{"compound": "Ta2Mo2SSe7", "space_group": "Pm", "system": "I substituting for Se (site 4 of 7), 1 in 14", "method": "HSE06+D3(BJ)", "substitution energy [eV]": -0.19}
{"compound": "Ba2AgB2O6", "space_group": "C2/m", "system": "Ge substituting for B, 1 in 6", "method": "GGA-PBEsol", "substitution energy [eV]": 2.38}
{"compound": "Sc2Ru3Sn", "space_group": "P-3m1", "system": "Ir substituting for Ru (next to 6 Sc and 2 Sn), 1 in 18", "method": "HSE", "substitution energy [eV]": -1.02}
{"compound": "ordered GaP0.5Sb0.5", "space_group": "No. 156", "system": "S substitutional on Sb (site 2 of 2), 1 in 8", "method": "TM", "remark": "doubtful: it includes the strain energy of another functional's geometry", "substitution energy [eV]": -0.48}
{"compound": "ordered Sn0.125Ge0.4375Si0.4375", "space_group": "No. 6", "system": "As substitutional on Sn (next to 3 Ge and 1 Si), 1 in 4", "method": "GGA-PBEsol", "substitution energy [eV]": 0.07}
{"compound": "Na2CaPbCl6", "space_group": "R3", "system": "Br substituting for Cl (site 2 of 2), 1 in 18", "method": "r²SCAN", "substitution energy [eV]": 0.40}
{"compound": "NiAs-type titanium(II) selenide", "system": "Y substitutional on Ti, 1 in 18", "method": "r²SCAN", "substitution energy [eV]": -0.64}
{"compound": "Ca-Ag-Al compound Ca2AgAl7", "space_group": "No. 21", "system": "Zn substitutional on Al (site 4 of 5), 1 in 21", "method": "HSE", "substitution energy [eV]": -0.15}
{"compound": "Ta2Pd9Te", "space_group": "P4/mmm", "system": "Nb substituting for Ta, 1 in 4", "method": "HSE", "substitution energy [eV]": 0.31}
{"compound": "lutetium orthotantalate (LuTaO4)", "space_group": "No. 13", "system": "P substitutional on O (4-fold site), 1 in 16", "method": "GGA-PBEsol", "substitution energy [eV]": 7.62}
{"compound": "La2OS2", "space_group": "No. 72", "system": "Se substitutional on O, 1 in 6", "method": "LDA", "remark": "doubtful: it includes the strain energy of another functional's geometry", "substitution energy [eV]": 5.63}
{"compound": "Ti4InN2S", "space_group": "No. 187", "system": "Tl substitutional on In, 1 in 4", "method": "GGA-PBEsol", "substitution energy [eV]": 0.41}
{"compound": "Ca3GaO", "space_group": "Pm-3m", "system": "Pb substituting for Ga, 1 in 7", "method": "r²SCAN", "substitution energy [eV]": -1.16}
{"compound": "Zr4GaSi", "space_group": "I422", "system": "Al substituting for Ga, 1 in 4", "method": "HSE", "substitution energy [eV]": 0.43}
{"compound": "Ag-Cu-Sn compound AgCu4Sn", "space_group": "No. 216", "system": "Al substitutional on Sn, 1 in 4", "method": "WC", "remark": "doubtful: it includes the strain energy of another functional's geometry", "substitution energy [eV]": -0.25}
{"compound": "Zr3NbSi4C8", "space_group": "No. 6", "system": "B substitutional on C (site 1 of 8), 1 in 16", "method": "r2SCAN-L", "remark": "doubtful: it includes the strain energy of another functional's geometry", "substitution energy [eV]": 0.78}
{"compound": "alpha-cristobalite germanium(IV) oxide", "system": "Ti substitutional on Ge, 1 in 8", "method": "TPSS", "remark": "doubtful: it includes the strain energy of another functional's geometry", "substitution energy [eV]": -4.12}
{"compound": "scandium titanium zinc nitride (Sc2TiZnN)", "space_group": "No. 10", "system": "Al substitutional on Zn, 1 in 6", "method": "MACE-MPA-0 (machine-learned potential)", "substitution energy [eV]": -0.65}
{"compound": "zirconium tungsten nitride (ZrWN)", "space_group": "No. 129", "system": "F substitutional on N, 1 in 8", "method": "GGA-PBEsol", "substitution energy [eV]": 1.08}
{"compound": "CuHf2Bi3", "space_group": "P-4m2", "system": "Pd substituting for Cu, 1 in 4", "method": "r2SCAN+SOC", "remark": "doubtful: it includes the strain energy of another functional's geometry", "substitution energy [eV]": -0.90}
{"compound": "Heusler FeCo2Ga", "system": "Sb substitutional on Fe, 1 in 8", "method": "GGA-PBEsol", "substitution energy [eV]": 1.19}
{"compound": "hafnium tin oxide (HfSnO4)", "space_group": "No. 47", "system": "Bi substitutional on Hf (site 2 of 2), 1 in 4", "method": "GGA-PBEsol", "substitution energy [eV]": 8.21}
{"compound": "D022 TaPd3", "space_group": "No. 139", "system": "Ag substitutional on Ta, 1 in 9", "method": "PET-OMat-S (machine-learned potential)", "substitution energy [eV]": 1.09}
{"compound": "Pt-Au-Zn compound Pt2AuZn7", "space_group": "No. 156", "system": "Co substitutional on Pt (8-fold site), 1 in 6", "method": "PET-OMat-S (machine-learned potential)", "substitution energy [eV]": 1.99}